DFT results

perovskite SrTiO3 with 1 Sr vacancy and 1 O vacancy in 8 formula units, lowest arrangement found, stress-free, space group Amm2, pseudocubic axes a ≤ b ≤ c | DFT-LDA (remark: not checked against measurements; functionals disagree on whether it's polar; omits the quantum motion that keeps real SrTiO3 non-polar; includes local shifts around the defects) | average polar shift of Ti in the a direction 0.055 Å | average Ti polar off-centering along b 0.055 Å | polar displacement parallel to c averaged over titanium sites 0.000 Å
rutile TiO2 with 1 Nd for Ti and 1 interstitial H in 8 formula units, lowest arrangement found, stress-free, space group P1, the ideal rutile cell's axes a ≤ b | r2SCAN+rVV10 (remark: not checked against measurements; the rutile cell is partly reconstructed; undoped rutile TiO2 comes out much too soft; includes local shifts around the defects) | average polar shift of Ti in the a direction 0.093 Å | average Ti polar off-centering along b 0.079 Å | polar displacement parallel to c averaged over titanium sites 0.007 Å